Calculations on a neutral Sr-site vacancy (VSr) in Cl2 O2 Pb2 Sr1 in #12 (28-atom cell) with DFT (LDA) yield a total spin magnetic moment of the cell of 2 Bohr magnetons and a maximum spin magnetic moment on a single atom of 0.198 Bohr magnetons. Calculations on a neutral Cs-site vacancy (VCs) (site 1 of 3) in ordered Cs₁.₅K₀.₅S in #115 (24-atom cell) with DFT-HSE06 yield a total spin magnetic moment of the cell of 1 Bohr magnetons and a maximum spin magnetic moment on a single atom of 0.096 Bohr magnetons. With DFT-PBEsol, we obtain for a Nb-for-Se substitution (NbSe) in Li4 O5 Se1 in #15 (1 in 4) (remark: doubtful: the moment doesn't fit the electron count, so bands are partly filled on this k-mesh) a total spin magnetic moment of the cell of 0.885 Bohr magnetons and a maximum spin magnetic moment on a single atom of 0.084 Bohr magnetons. With WC, we obtain for a neutral N-site vacancy (VN) (site 2 of 2) in Ga4 N3 P1 in #121 (32-atom cell) (remark: doubtful: the moment doesn't fit the electron count, so bands are partly filled on this k-mesh) a total spin magnetic moment of the cell of 0.556 Bohr magnetons and a maximum spin magnetic moment on a single atom of 0.064 Bohr magnetons. With DFT-PBEsol, we obtain for a neutral K vacancy (8-fold site) in K4MnBr6 in R-3c (44-atom cell) a total spin magnetic moment of the cell of 19 Bohr magnetons and a maximum spin magnetic moment on a single atom of 4.292 Bohr magnetons. Calculations on a Te-for-Br substitution (TeBr) (2-fold site) in Br3 Cd1 In1 in #62 (1 in 24) with DFT-PBEsol (remark: doubtful: the moment doesn't fit the electron count, so bands are partly filled on this k-mesh) yield a total spin magnetic moment of the cell of 0.667 Bohr magnetons and a maximum spin magnetic moment on a single atom of 0.155 Bohr magnetons. With r2SCAN+rVV10, we obtain for a Ti-for-Fe substitution (TiFe) in F1 Fe1 O4 S1 in #15 (1 in 4) (remark: not the ground state) a total spin magnetic moment of the cell of 14 Bohr magnetons and a maximum spin magnetic moment on a single atom of 3.993 Bohr magnetons. Calculations on neutral antisite Pb on the Se sublattice (PbSe) in Mg1 Pb1 S1 Se1 in #187 (32-atom cell) with mTASK (remark: doubtful) yield a total spin magnetic moment of the cell of 2.017 Bohr magnetons and a maximum spin magnetic moment on a single atom of 0.490 Bohr magnetons. Calculations on an In-for-Cu substitution (InCu) (site 1 of 2) in Cu3 Nb2 O8 in #2 (1 in 6) with r2SCAN+rVV10 (remark: not the ground state) yield a total spin magnetic moment of the cell of 4 Bohr magnetons and a maximum spin magnetic moment on a single atom of 0.669 Bohr magnetons. Calculations on a Bi-for-S substitution (BiS) (next to 3 Mo) in ordered W₀.₅Mo₀.₅STe in #160 (1 in 8) with mBEEF (remark: doubtful: the moment doesn't fit the electron count, so bands are partly filled on this k-mesh) yield a total spin magnetic moment of the cell of 0.778 Bohr magnetons and a maximum spin magnetic moment on a single atom of 0.146 Bohr magnetons. With r2SCAN+rVV10, we obtain for a neutral Ca self-interstitial (Caᵢ) in Ca1 I1 N1 Sr1 in #160 (28-atom cell) a total spin magnetic moment of the cell of 2 Bohr magnetons and a maximum spin magnetic moment on a single atom of 0.171 Bohr magnetons. Calculations on an As-for-S substitution (AsS) in K1 Rb1 S1 in #62 (1 in 8) with v2-sregTM yield a total spin magnetic moment of the cell of 1.011 Bohr magnetons and a maximum spin magnetic moment on a single atom of 0.333 Bohr magnetons. With r2SCAN+D4, we obtain for a neutral Ca vacancy in CaIn2O4 in Cmcm (28-atom cell) a total spin magnetic moment of the cell of 2 Bohr magnetons and a maximum spin magnetic moment on a single atom of 0.583 Bohr magnetons. With AK13, we obtain for a Bi-for-Te substitution (BiTe) (next to 1 Cd and 3 Mg) in Cd3 Mg3 S4 Te2 in #156 (1 in 8) (remark: doubtful: the moment doesn't fit the electron count, so bands are partly filled on this k-mesh) a total spin magnetic moment of the cell of 0.833 Bohr magnetons and a maximum spin magnetic moment on a single atom of 0.347 Bohr magnetons. Calculations on O substituting for N (site 1 of 3) in Mg2TiSiN4 in Pmn21 (1 in 16) with r2SCAN+SOC yield a total spin magnetic moment of the cell of 0.970 Bohr magnetons, a maximum spin magnetic moment on a single atom of 0.773 Bohr magnetons and a largest magnitude of the atomic orbital moment μL of 0.018 Bohr magnetons. With PBEsol+SOC, we obtain for a neutral Ga-site vacancy (VGa) in ordered Ga₀.₂₅Al₀.₇₅P₀.₅As₀.₅ in #160 (32-atom cell) (remark: doubtful: the moment doesn't fit the electron count, so bands are partly filled on this k-mesh) a total spin magnetic moment of the cell of 0.636 Bohr magnetons, a maximum spin magnetic moment on a single atom of 0.168 Bohr magnetons and a largest magnitude of the atomic orbital moment μL of 0.001 Bohr magnetons.